Computed values

| Formula | Symmetry | Theory | Result |
|---|---|---|---|
| Zn2AlCr3Se8 | R-3m | r2SCAN | pressure derivative of the band gap 6.2 meV/GPa; calculated band gap volume deformation potential -0.48 eV; volume scaling exponent of the magnetic moment 0.45; bulk modulus 77.5 GPa |
| tetragonal Al4Au3MgLa2 | No. 115 | r2SCAN | La 5d projected DOS at the Fermi level (states/eV per La atom) 0.88; La 4f projected DOS at the Fermi level (states/eV per La atom) 0.088; Au 5d projected DOS at the Fermi level (states/eV per Au atom) 0.091; Al 3p projected DOS at the Fermi level (states/eV per Al atom) 0.45 |
| monoclinic CoCuTeO6 | No. 7 | r²SCAN+U shifted to the HSE06 gap | refractive index at 47° from [001] at a wavelength of 589 nm 3.07; refractive index along the b axis at 589 nm 3.12; real part of the refractive index at 589 nm with the electric field 21° off the a axis 3.14 |
| orthorhombic TiSm2O5 | No. 62 | r2SCAN | conduction-band density-of-states effective mass 4.9 m0; Nc at 300 K 2.8e+20 cm⁻³; energy separation between the two lowest conduction bands 0.00 eV; effective mass of holes 2.4 m0; effective hole mass for density of states calculations 7.4 m0; effective density of states in the valence band at 300 K 5.1e+20 cm⁻³ |
| monoclinic SnPtSc2 | No. 11 | r2SCAN | C11 174 GPa; C12 82.2 GPa; C13 67.5 GPa; C22 186 GPa; C23 85.6 GPa; C33 121 GPa |
| orthorhombic SnCdSbAs | No. 24 | r²SCAN+rVV10 | density of states at the Fermi energy including spin-orbit interaction 0.002 per eV per atom |
| monoclinic Ni19Y3B10 | No. 12 | r2SCAN | C11 328 GPa; C12 151 GPa; C13 183 GPa; C22 358 GPa; C23 126 GPa; C33 353 GPa |
| triclinic RhCoCa3O6 | No. 2 | r²SCAN+U | ⟨q_Bader⟩(Ca) 1.59 e; ⟨q_Bader⟩(Co) 1.34 e; ⟨q_Bader⟩(Rh) 1.48 e; ⟨q_Bader⟩(O) -1.26 e |